{"formula": "an extra Ru atom in amorphous Ga2O3", "case": "charge +1, Fermi level at mid-gap, mean over cells' lowest sites", "xc": "DFT (r2SCAN)", "remark": "not checked against measurements; a learned potential made the glass; an electronic state is unsure", "solution energy relative to bulk Ru [eV]": 1.32, "formation energy with μ_Ru set to the energy of an isolated Ru atom [eV]": -4.95}
{"formula": "additional copper atom in the amorphous W₃₆Si₁₄N₅₀ matrix", "case": "optimized from starting points in the largest free-volume pockets, avg. over sites", "xc": "PBEsol on r2SCAN geometries", "remark": "not checked against measurements; a learned potential made the glass; the glass settled further at some sites", "solution energy relative to bulk Cu [eV]": 0.36}
{"formula": "additional nickel atom in the amorphous SiO₂ matrix", "case": "total charge -1, E_F halfway between the band edges, sample mean over cells with the metal at each cell's lowest-energy site", "xc": "DFT (r2SCAN)", "remark": "not checked against measurements; a learned potential made the glass", "solution energy relative to bulk Ni [eV]": 4.58, "formation energy with μ_Ni set to the energy of an isolated Ni atom [eV]": -0.02}
{"formula": "TaN", "sg": "P6̄2m", "case": "Cl trapped at a vacancy of Ta, minimum-energy V_Ta site, Cl neighbors: 1 Ta + 6 N, incl. E_f(V_Ta), μ_Cl from Cl₂(g), μ_Ta from elemental Ta", "xc": "PBEsol on rescaled r2SCAN geometries", "remark": "not checked against measurements", "heat of solution without zero-point correction [eV]": 5.79, "dissolution energy with r2SCAN zero-point correction [eV]": 5.82}